Simulation summary

InGaAl2P4 [Pm], 2/2 SL by GFN1-xTB (tight binding) => volume 23 Å^3/atom
TaNb5C6 [P-62m] by PBEsol => volume 11 Å^3/atom
ZrTiGe2 [Pmn21] by PET-OMat-S (machine-learned potential) => volume 18 Å^3/atom
zinc-blende SiGe [F-43m], 1/1 SL by Tersoff (force field) => volume 21 Å^3/atom
HfSi2C3 [P63mc] by PET-OMat-S (machine-learned potential) => volume 12 Å^3/atom
CsLuSeS [P21/m], 2 + 2 superlattice by PBEsol => volume 28 Å^3/atom
GaAlAsP [P-4m2], 2/2 SL by GFN1-xTB (tight binding) => volume 22 Å^3/atom
SnPbSi2Ge4 [P3m1], 2/2 SL by PET-OMAD-S (machine-learned potential) => volume 25 Å^3/atom
CoNiAg2Cu4 [P4/mmm], 1/1 SL by SevenNet-0 (machine-learned potential) (remark: not the ground state) => volume 13 Å^3/atom
In2IBr [C2/m], 2/2 SL by PET-OMat-S+D3(BJ) (machine-learned potential) => volume 34 Å^3/atom
Hg4S3Se [Amm2] by PBE (remark: doubtful) => volume 28 Å^3/atom
ZrSnSi4C2Ge4 [Pmm2], 2 + 2 superlattice by PBEsol => volume 19 Å^3/atom